Simulation summary

Calculations on ZnCl2 adsorbed on the Rh(111) surface with rev-vdW-DF2 (remark: some starts fell apart, so it may be short-lived) yield a shortest Zn-Rh distance (adsorbate Zn, surface Rh) of 2.53 Å, a shortest Cl-Rh distance (adsorbate Cl, surface Rh) of 2.49 Å and a d(Zn–Cl) in the adsorbate of 2.28 Å.